Calculated properties

## nickel zinc arsenide (NiZnAs) [F-43m, cubic]
DFT-r2SCAN results
electron-phonon resistivity at 300 K: 19 μΩ·cm

## Sr-Cd-In compound Sr2CdIn3 [Cm, monoclinic]
DFT-PBEsol results
electron-phonon resistivity at 300 K: 37 μΩ·cm

## calcium palladium phosphide (CaPd2P2) [P4/mmm, tetragonal]
DFT-PBEsol results
electron-phonon resistivity at 300 K: 23 μΩ·cm

## Ti-Nb-Zn compound TiNbZn2 [P4/mmm, tetragonal]
DFT-r2SCAN results
electron-phonon resistivity at 300 K: 19 μΩ·cm